Simulation summary

Compound, Symmetry, System, Functional, Result
NaAg₄Br₅, C2/m, -, PBE+D3(BJ), computed Eg^dir 1.232 eV
Ni2GeSi, P21/m, at 8 GPa, PET-MAD-S 1.6 (machine-learned potential), atomic volume 12.0 Å3/atom
InBi₃Te₃, R3m, -, GFN1-xTB (tight binding), atomic volume 30.4 Å3/atom
BaSnS₂, P2₁/c, [010] axis strained uniaxially by +1%, r2SCAN meta-GGA, CBM effective mass 0.61 m_e